DFT results

We ran r2SCAN+rVV10 on Al6Cd2Te11 (space group P1, #1) and found that its E_f is -0.55 eV atom⁻¹.
We ran r²SCAN on Ir4CuSr5O18 (space group P1, #1) and found that its volume is 14.2 Å³/atom.
We ran r²SCAN on Pd3LaSi2 (space group P6/mmm, #191) and found that its magnetic moment is 0.00 Bohr magnetons per atom.
When YScSeS2 (space group Pnma) is calculated with r²SCAN, the volume is 22.6 Å³/atom.
When WLaCaLiO6 (space group P2_1, #4) is calculated with r²SCAN, the crystal density is 6.36 g/cm^3, the E_hull (compound itself excluded from the hull) is 8 meV atom⁻¹ and the cohesion energy is 6.27 eV atom⁻¹.
When Zr10Hf6LiO29N (space group P1, #1) is calculated with r²SCAN, the volume is 12.0 Å³/atom.
We ran r²SCAN on the (120) facet of OsRu2Zr3B3 (space group Amm2, #38) and found that its surface formation energy is 2.93 J/m².
When the (110) facet of B2AsP (space group Cmmm, #65) is calculated with r²SCAN, the ionization potential (IP) is 5.04 eV.
When L12 Pd3Fe is calculated with PBEsol, harmonic, the softest optical mode frequency at q = 0 in GGA-PBEsol (negative if unstable) is 137 cm^-1, the PBEsol wavenumber of the highest mode at q = 0 with no LO-TO correction is 226 cm^-1, the lowest phonon frequency at cell-doubling q-points (PBEsol, negative if imaginary) is 48 cm^-1, the PBEsol frequency of the most unstable phonon mode (negative, or 0 if no mode is unstable) is 0 cm^-1, the ω_max (PBEsol phonons) is 264 cm^-1 and the average phonon frequency (PBEsol) is 155 cm^-1.
We ran r²SCAN on VCs3S4 (space group Pnma, #62) and found that its theoretical energy gap is 2.13 eV.
We ran r2SCAN+rVV10 on InMg2CuSe4 (space group Cm, #8) and found that its elongation of the Wulff shape is 1.2, its Wulff shape flatness is 1.07 and its equilibrium crystal shape (ECS) sphericity Ψ is 0.94.
When AgBa2Li2AsTe2 (space group P6_3/mmc, #194) is calculated with r2SCANh, the E_f is -1.36 eV atom⁻¹.
We ran HSE06 on SnMnRb2Se2S2 (space group P-42_1m, #113) and found that its theoretical smallest direct gap is 2.77 eV.
When the (112) facet of TaScC2 (space group Pnma, #62) is calculated with r²SCAN, the hydrogen adsorption energy calculated with the r²SCAN functional is -1.04 eV, the chlorine adsorption energy calculated with the r²SCAN functional is -2.75 eV and the r2SCAN-calculated ΔΔE_ads(H − Cl) is 1.71 eV.
We ran PBEsol on Zr3C2As2 (space group R-3m) and found that its magnetic moment is 0.00 Bohr magnetons per atom.
We ran RPBE against the same mixture relaxed again on Nb8Ba5KRbO26 (space group P4/mmm, #123) (compare: mixture) and found that its ΔE_RPBE vs. competing-phase mixture is 11 meV atom⁻¹.
When Al12Ba7O25 (space group R3m, #160) is calculated with HSE06, the volume is 18.8 Å³/atom.
When the (101) facet of Ga2BeSe4 (space group I-42m, #121) is calculated with r2SCAN+rVV10, the surface formation energy is 0.70 J/m².
When Zn3Ni4Si2 (space group P4/mmm, #123) is calculated with r²SCAN, the E_f is -0.30 eV atom⁻¹.
When Cu4EuSrO8 (space group I-4m2, #119) is calculated with HSE06, the theoretical energy gap is 0.00 eV.
When BeZn3Hg4Se8 (space group P-4, #81) is calculated with r2SCAN+rVV10, the bulk modulus K is 62 GPa.
We ran r²SCAN on AlB2-type YB2 (space group P6/mmm) and found that its bulk modulus K is 167 GPa.
We ran r2SCAN+U on the (11-23) surface of TiVO3 (space group R3c) and found that its surface formation energy is 1.57 J/m².
We ran r²SCAN on Sn11Ba9O30 (space group P1, #1) and found that its magnetic moment is 0.00 Bohr magnetons per atom.